Crystal & Space group & System & Method & Remark & Result \\
\hline
InGaZnO4 quenched into the amorphous state at 270 K ps⁻¹ & - & In atom (bonded to 5 O; to 6 O without the defect; 3.46 Å from the defect) at an O vacancy holding two H (charge +2; as one H on metal and a hydroxyl; the missing O was bonded to 2 In and 1 Ga; nearest metals Ga at 1.8 Å, In at 2.4 Å, Zn at 2.9 Å, In at 3.0 Å and In at 3.7 Å) & r²SCAN & such values missed their lab check, which had only other elements; a learned potential made the glass & ¹¹⁵In C_Q 206 MHz; EFG asymmetry parameter η 0.63 \\
gaseous GeBrI3 & - & name: bromotriiodogermane & CCSD(T)//ωB97X-D3(BJ) & - & vertical IP 9.52 eV \\
gas-phase reaction IrBr → Ir + Br & - & - & a collision-limit estimate on ωB97M(2)//PBE0-D3(BJ) & not checked against measurements; spin-orbit coupling is treated only roughly & upper-bound log10 k(p→∞) at 200 °C, with k in s⁻¹ -17.9; upper-bound log10 k(p→∞) at 300 °C, with k in s⁻¹ -12.2; upper-bound log10 k(p→∞) at 400 °C, with k in s⁻¹ -8.1 \\
Hf in place of Zr at the 180° domain wall on (110) in polar orthorhombic (Pca21) Hf0.5Zr0.5O2 & - & with the tetragonal pattern reversed and the polar layers in register, cations ordered in planes that alternate along c, charge 0, defect at (0, 0.5, 0.5) of the non-polar parent's cell, one defect per 74 Å² of wall, wall moving with oxygen crossing the cation plane & r2SCAN on r2SCAN+rVV10 geometries & not checked against measurements; depends on the cell's width & barrier to the wall stepping through the defect in the more favorable direction 0.283 eV; energy barrier for the DW to step through the point defect, hard direction of motion 0.284 eV; highest overall energy barrier for domain-wall motion past the defect in the easier direction 0.283 eV; overall energy barrier for the domain wall to pass the defect, harder direction 0.284 eV; DW migration barrier, defect-free, same wall area 0.262 eV \\
(101) surface of α-cristobalite SiO2 with 4.9 Q³ silanols per nm² & - & reaction O-AlMe2* + OH → O-AlMe(OH)* + Me (ligand's substitution by a radical; following O-H* + AlMe3 → O-AlMe2* + CH4; the grafted Al is bonded to one O and one OH of the surface), in-plane supercell area of 1.63 nm² & r2SCAN+rVV10 & so low a frequency is only rough & lower bound for the imaginary frequency ν‡ at the saddle point 71 cm⁻¹ \\
polar Pca2_1 Hf0.5Zr0.5O2(001) slab between the (110) faces of two tungsten electrodes shorted together & - & 8 cation planes thick, ordered alloy, bcc W strained to fit the film, abrupt single-domain model, polarization counted from cubic fluorite, with 1/2 O removed and 1/2 F added for each outermost cation at its top interface, polarized away from the top interface & TASK on r2SCAN+rVV10 geometries & not checked against measurements & E⊥ in the film (normal to the film plane, negative if opposing P) 3.2 MV/cm \\
free-standing (101) slab of tetragonal (P42/nmc) HfO2 with 3 cation layers & - & hkl relative to a 3.6 Å × 3.6 Å × 5.2 Å cell, unpassivated & r2SCAN+rVV10 & not checked against measurements & effective coordination number (ECN) in cation layer 1 from the surface, top and bottom averaged 6.3; effective coordination number (ECN) in cation layer 2 from the surface, top and bottom averaged 7.3 \\
gaseous SbH2(NH2) & - & name: amidodihydridoantimony & binary-encounter-Bethe (BEB) theory on Hartree-Fock orbitals with an ωB97M-V threshold & not checked against measurements & peak electron-impact TICS 7.90 Å²; electron impact energy at maximum σ_ion 62 eV \\
hydroxylated (-111) surface of monoclinic ZrO2, with 4.5 bridging OH groups per nm² & - & reaction Hacac → acac* + H* (by O-H scission; Hacac = acetylacetone (enol)), in-plane cell area 1.33 nm², pressure of the gas 10 Pa & transition-state theory on r2SCAN+rVV10 & this method missed its lab check on sticking probabilities; a lower path may exist & log10 of the prefactor of the reaction from the adsorbed state in s⁻¹ at 250 °C 12.8; decadic logarithm of the rate coefficient in s⁻¹ for reaction out of the adsorbed state at 250 °C 12.1 \\
the gas-phase abstraction Si(CH3)3(N(CH3)2) + H → Si(CH3)3(N(CH2)(CH3)) + H2 & - & - & ωB97M-V//ωB97X-D3(BJ) & - & enthalpy change of the reaction at 298 K -54.0 kJ/mol; Gibbs free energy change for the reaction at 100 °C and 1 bar -63.9 kJ/mol; Gibbs free energy change for the reaction at 200 °C and 1 bar -66.9 kJ/mol; Gibbs free energy change for the reaction at 300 °C and 1 bar -70.0 kJ/mol; Gibbs free energy change for the reaction at 400 °C and 1 bar -73.3 kJ/mol \\
tungsten carbide (WC) & P-6m2 & isolated [0001] nanowire with a diameter of 0.61 nm, made, 8 atoms per unit cell, composition W4C4, T = 300 K, transport along the wire axis & r²SCAN & not checked against measurements; partly reconstructed from the ideal cut; magnetic here, unlike the bulk, perhaps spuriously; functionals differ widely on its moments & ballistic conductance Gb 3.88 G₀; ballistic Landauer conductance per cross-sectional area G/A 1.02 ×10¹⁵ S/m²; conductance per unit cross section relative to bulk in the ballistic limit 4.61; conductivity ratio σ/σ_bulk assuming equal, constant relaxation times 7.96; ratio of majority-spin to total ballistic conductance 64 % \\
cleavage of the MoCl2Br–Br bond in gas-phase MoCl2Br2 & - & - & r2SCAN-D4//ωB97X-D3(BJ) & not checked against measurements & energy required to break the bond at T = 0 K 3.10 eV \\